formula  space group  functional  result
MoNi2Al  No. 123  SCAN+rVV10  formation energy per atom -0.3 eV per atom
NbTiAl10  No. 149  r2SCAN  electronic DOS in a window of about ±0.4 eV centered on the Fermi energy 0.591 states/eV per atom